formula	system	method	remark	vacuum level on the side the polarization points toward minus that on the opposite side [eV]
unsupported 12-cation-layer (011) slab cleaved from ferroelectric o-Hf0.5Zr0.5O2 (Pca21)	P ∥ c, alternating Hf/Zr planes, unpassivated	PBEsol on r2SCAN+rVV10 geometries	not checked against measurements; it may have no barrier to the lower form; only metastable	-2.69